CdTl4P4Se (R3m), +3.6% uniaxial strain along [1-100] by r2SCAN -> energy difference ΔE with respect to the unstrained lattice 7.394 meV/atom, uniaxial stress (+ tensile, − compressive) 2.452 GPa
Pt9AuSn2 (P4/mmm), +3% biaxial strain in the (001) plane by r2SCAN -> relative change in the (001) interplanar spacing -4.376 %
ScNbNi4Al2 (P-6m2) by HSE06 -> second-order elastic constant C$_{33}$ 229.0 GPa, second-order elastic constant C$_{44}$ 40.47 GPa, isotropic Poisson ratio (VRH) 0.344, polycrystalline longitudinal elastic wave velocity v$_{l}$ 5.934 km s⁻¹, polycrystalline shear wave velocity 2.893 km s⁻¹, Debye temperature Θ$_{D}$ from the average sound velocity 403.0 K
Zr$_{6}$FeCd$_{5}$ (Immm) by r2SCAN+SOC -> DOS within ~0.4 eV of E$_{F}$ 0.694 states/eV per atom
SrAl$_{2}$P$_{2}$ (P6$_{3}$/mmc) by r2SCAN -> second-order elastic constant C$_{13}$ 33.80 GPa, second-order elastic constant C$_{33}$ 139.6 GPa, second-order elastic constant C$_{44}$ 46.24 GPa, isotropic Poisson ratio (VRH) 0.212, polycrystalline longitudinal elastic wave velocity v$_{l}$ 6.756 km s⁻¹, polycrystalline shear wave velocity 4.083 km s⁻¹
Hf$_{2}$NbMo$_{3}$ (R-3m) by PBEsol+D3(BJ) (remark: without LO-TO splitting) -> highest optical phonon frequency at Γ 358 cm⁻¹
Pd$_{3}$ZnO$_{6}$ (Cmmm) by PBEsol -> theoretical bandgap 0.15 eV
Pb2ScBiO6 (R-3) by PBEsol -> ΔH$_{f}$ -1.70 eV atom⁻¹
Pb2ScTaO6 (Pmm2) by PET-OMat-S (machine-learned potential) -> lowest optical-branch frequency at the BZ center (negative for an imaginary mode) -65.16 cm⁻¹
C$_{10}$H$_{8}$Br$_{2}$Cl$_{2}$N$_{2}$Pd (P-1) by TASK -> theoretical smallest valence-to-conduction band gap at the same k-point 2.905 eV
NiAgBi$_{4}$ (P4/mmm) by MN15-L -> DOS within ~0.2 eV of E$_{F}$ 0.393 states/eV per atom
Ag$_{4}$CuIn$_{3}$ (P3m1) by PBEsol -> average volume per atom 18.3 Å^3/atom
Fe2PtCo2NiGa2 (P-4m2) by PBEsol+DMFT -> theoretical bandgap 0.00 eV
RhCuAl3 (I4mm) by PBEsol -> DOS within ~0.2 eV of E$_{F}$ 0.386 states/eV per atom
Ti3Pd2PtGe2Si (Amm2) by LDA -> ΔH$_{f}$ -0.85 eV atom⁻¹
monoclinic Ba$_{2}$BiTaO$_{6}$, -4.5% [010] uniaxial strain, lateral dimensions fixed by PBEsol (remark: doubtful) -> m$_{h}$* (harmonic average over directions) 0.422 m0